First-principles data

Q: What does r2SCAN+rVV10 give for a T-phase (P42/nmc) ZrO$_{2}$ (112) film with 8 layers of metal ions and vacuum on both sides (indexed using lattice parameters 3.6, 3.6 and 5.2 Å, applied biaxial strain of +3%, nothing adsorbed) (remark: not checked against measurements)?
A: The in-plane stress σ along the 5.24 Å cell vector (bulk reference at the same strain, + tensile, − compressive) is 11.47 GPa, the transverse in-plane stress in an equally strained bulk crystal (⊥ to the cell's 5.24 Å side, tension taken as positive) is 1.67 GPa and the σ$_{12}$ magnitude for bulk material strained to match the film (axis 1 along the 5.24 Å cell edge, axis 2 in-plane) is 0.05 GPa.

Task: estimate the r2SCAN+rVV10 result for a free-standing (001) film of 6 cation layers cut from monoclinic (P21/c) HfO2 (at +3% biaxial strain, bare) (remark: not checked against measurements).
Answer: in-plane stress σ along the 5.24 Å cell vector (bulk reference at the same strain, + tensile, − compressive) 11.70 GPa, transverse in-plane stress in an equally strained bulk crystal (⊥ to the cell's 5.24 Å side, tension taken as positive) 13.73 GPa, σ$_{12}$ magnitude for bulk material strained to match the film (axis 1 along the 5.24 Å cell edge, axis 2 in-plane) 0.00 GPa, in-plane surface stress τ in the direction of the 5.24 Å cell vector (positive in tension) -1.19 N/m, in-plane surface stress normal to the 5.24 Å lattice vector (positive = tensile) -1.33 N/m and surface shear stress magnitude along the 5.24 Å cell vector 4.69 N/m